DFT results

With HSE, we obtain for Cl3Lu2N (space group P21/m) a calculated Eg (direct) of 4.47 eV, a crystal density of 5.67 g cm⁻³ and a formation energy with respect to competing phases of 57 meV per atom.